Computed values

formula & system & theory & remark & result \\
\hline
SiH₂ adsorbate on TiN(111) capped with a saturated NH layer in place of the next N layer & adsorbed without dissociation, 1.08/nm² & rev-vdW-DF2 & an idealized termination & shortest bond length between an Si atom of the adsorbate and an N atom of the surface 1.75 Å \\
SiF₄ adsorbed on a β-Si₃N₄(0001) surface terminated with 6.0 NH₂ nm⁻² and 6.0 NH nm⁻² & adsorbed without dissociation, 0.67/nm² & r2SCAN+rVV10 & - & shortest bond length between an Si atom of the adsorbate and an N atom of the surface 1.87 Å; shortest H···F hydrogen-bond distance (surface N-H donor) 2.13 Å; largest change in Si-F bond length on adsorption 0.104 Å \\